| compound | symmetry | theory | remark | result |
|---|---|---|---|---|
| FrInS2 | C2/c | r2SCAN+D3(BJ) | - | ε_∞ (isotropic average) 3.776; zero-frequency electronic refractive index (directional average) 1.943 |
| Na2SrSnCl6 | #146 | PBEsol+D3 | doubtful: it relaxed to a cell whose proportions differ from the given one's by over 8% | Θ_D (elastic) 169.0 K |